First-principles data

ωB97M-V//PBE0-D3(BJ) gives the gas-phase reaction InHMe2 → InHMe + Me (remark: not checked against measurements) a bond dissociation enthalpy at 298 K of 271.1 kJ/mol, a ΔG (298 K, 1 bar) of 227 kJ/mol, a ΔG (500 K, 1 bar) of 195 kJ/mol and a ΔG (700 K, 1 bar) of 163 kJ/mol.
r²SCAN-D4//ωB97X-D3(BJ) predicts that the reaction SnBrI3(g) → SnBrI2(g) + I(g) (remark: not checked against measurements) has a bond cleavage energy at 0 K of 2.19 eV.
transition-state theory on rev-vdW-DF2//r²SCAN+rVV10 predicts that the reaction O-[C2H6ClSi]* + Ru(EtCp)2 → O-Ru(EtCp)* + [C2H6ClSi]EtCp (Ru(EtCp)2 = bis(ethylcyclopentadienyl)ruthenium) at a full inhibitor layer of dichlorodimethylsilane (bound by SiMe2Cl2 + H* → SiC2H6Cl* + HCl; 2.8 per nm²), less one molecule per cell, on amorphous SiO2 with 4.1 OH per nm² (1.45 nm² cell, gas at 10 Pa) (remark: not checked against measurements; from a constrained structure, not a true saddle; one patch of a glass that a learned potential made; the slab has a lower form; with estimated vibrations) has a lg(r_net / s⁻¹) per site, competing pathways excluded, T = 150 °C of -33.5, a lg(r_net / s⁻¹) per site, competing pathways excluded, T = 250 °C of -26.5 and a lg(r_net / s⁻¹) per site, competing pathways excluded, T = 350 °C of -22.0.
ωB97M-V//PBE0-D3(BJ) predicts that the gas-phase reaction InH3(CO) → InH3 + CO (remark: this method missed its lab check) has a bond dissociation enthalpy at 298 K of 21.7 kJ/mol, a ΔG (298 K, 1 bar) of -11 kJ/mol, a ΔG (500 K, 1 bar) of -33 kJ/mol and a ΔG (700 K, 1 bar) of -55 kJ/mol.
PBEsol gives polar orthorhombic (Pca21) Hf0.5Zr0.5O2 with La on 3.12% of the cation sites, Ga on 3.12% of the cation sites and compensating vacancies on 1.56% of the O sites (stress-free, one quasi-random Hf15Zr15LaGaO63 cell) (remark: not checked against measurements) a bulk modulus (Voigt–Reuss–Hill average) of 192 GPa and an isotropic aggregate shear modulus, (G_V + G_R)/2 of 99 GPa.
harmonic transition-state theory on r²SCAN+rVV10//rev-vdW-DF2 predicts that CH3NH* -> CH2NH* + H* on PtSi(011) with Si termination, in the b < a < c setting (remark: the same calculation in rev-vdW-DF2 missed its lab check on barriers) has a log₁₀ of the forward rate constant k_f (s⁻¹) at 200 °C of 3.8, a log₁₀ of the forward rate constant k_f (s⁻¹) at 300 °C of 5.1, a log₁₀ of the forward rate constant k_f (s⁻¹) at 400 °C of 6.1 and a log10 of the reverse rate constant in s⁻¹ at 300 °C, per site at unit coverages of 4.8.
HSE06-D3(BJ) on r²SCAN+rVV10 geometries predicts that an antiparallel bilayer of SnSe2 midway between AbC AcB and AbC BaC stacking (under a vertical pressure of 2 GPa, sites lettered from the bottom, anions in capitals) (remark: not checked against measurements; sensitive to the layer spacing, which this method didn't relax) has an enthalpy difference ΔH with respect to the AbC AcB stacking order of 54.80 meV per unit cell.
r2SCAN gives an In atom (bonded to 5 O; 3.82 Å from the defect) at an O vacancy holding one H (charge +1; as H on metal; the missing O was bonded to 1 In and 2 Zn; nearest metals Zn at 2.0 Å, In at 2.1 Å, Zn at 2.3 Å, Ga at 2.8 Å and Ga at 3.0 Å) in non-crystalline InGaZnO4 (remark: not checked against measurements; a learned potential made the glass; without the cell's charged background, about 0.2 eV higher per unit of positive charge; with the core hole its sign may differ) an initial-state In 1s core-level binding energy shift relative to the In average in the defect-free film of 0.35 eV and a defect-induced initial-state shift in the In 1s binding energy of the same atom of 0.28 eV.
optB88-vdW//r²SCAN+rVV10 gives the reaction O-H* + HfCpCl3 → O-Hf(C5H5)Cl2* + HCl (HfCpCl3 = trichloro(cyclopentadienyl)hafnium) on model native oxide of Cu: Cu2O(100), bridging OH coverage 5.6 per nm² (1.43 nm² cell) (remark: r2SCAN+rVV10 missed its lab check on barriers) a transition-state energy referenced to the reactants at infinite separation of -0.63 eV.
PBEsol on rescaled r²SCAN geometries predicts that an isolated 1.13 nm thick (110) slab of Al (space group #225) (8 atomic layers) (remark: this method missed its lab check on elements' work functions) has a Φ of 4.17 eV.
r²SCAN+rVV10 gives one H2O molecule in borophosphosilicate glass (Si28B6P4O75, B:P:Si = 3:2:14) (at one cell's bottleneck, in a ring of 8 Si, 2 B, 1 P and 11 O atoms, centred 2.04 Å from the nearest atom of the undisturbed glass, closest contact H to O 1.58 Å, at the transition state) (remark: the glass is a bond-switching model; a lower path may be missing) a guest harm. vib. freq. (7th highest, glass fixed) of 380 cm^-1 and a guest harm. vib. freq. (8th highest, glass fixed) of 310 cm^-1.
rev-vdW-DF2//r²SCAN+rVV10 predicts that the etch step (*N)2SiF2 + HF(g) + HF(g) → (*N)SiF3 + *NH + HF(g) (HF breaking the Si-N back bond, with a second HF as the proton's relay; once the site has reacted with 1 HF) on amorphous Si3N4 with surface concentrations [F] = 4.3 nm⁻² and [NH] = 4.3 nm⁻² (at the Si that starts bonded to F at 1.58, F at 1.58, N at 1.72 and N at 1.74 Å, whose 1.72 Å bond breaks, 1.16 nm² cell) (remark: not checked against measurements; its edge-sharing tetrahedra may be unusually reactive; one patch of a glass that a learned potential made; one site of one small amorphous model; the surface is metastable, as it has a lower form) has a reaction energy ΔE_r (free reactants → free products) of -0.90 eV and a ΔE_rxn from isolated reactants to adsorbed products (before desorption) of -1.64 eV.
CCSD(T)//PBE0-D3(BJ) gives the gas-phase reaction Ir(MeCp)(chd) + NH3 → Ir(NH2)(chd) + MeCpH (chd: 1,3-cyclohexadiene) (remark: not checked against measurements; the saddle lies below the separated products; the barrier from the reactants' complex may be much higher) a H_TS − ΣH(separated reactants) at 298 K, one step of 166.9 kJ/mol.
r²SCAN+rVV10 predicts that an O-site vacancy defect within a 180° ferroelectric domain wall lying in the (100) plane of tetragonal PbTiO3 (with a and b clamped to SrTiO3, charge +2, defect at (0.5, 0.5, 0) of the non-polar parent's cell, one defect per 65 Å² of wall) (remark: not checked against measurements; the defect partly reverses its neighbours; uncorrected for its images' field, which can attract the wall) has a defect–domain-wall binding energy (positive = attractive) of 0.246 eV and an absolute value of the defect energy difference between the two domains of 0.002 eV.
r²SCAN + a Boltzmann size-effect model gives CuAu-type MgIn ((001) top surface, current along [100], single crystal with fully diffuse surfaces) (remark: not checked against measurements; its bulk resistivity comes from a calculation that missed its lab check) a 295 K resistivity of a square nanowire, 5 nm × 5 nm cross-section of 14.3 micro-ohm cm, a 295 K resistivity of a square nanowire, 10 nm × 10 nm cross-section of 9.60 micro-ohm cm and a 295 K resistivity of a square nanowire, 20 nm × 20 nm cross-section of 7.28 micro-ohm cm.
PBEsol on rescaled r²SCAN geometries predicts that the Mn_Co–Mn_Co defect pair in Co (space group #225) (108-site supercell) (remark: the same calculation in r2SCAN missed its lab check on indium's pairs in Cu and Ag) has an E_b of the most stable configuration found (E_b > 0 for attraction) of -0.001 eV.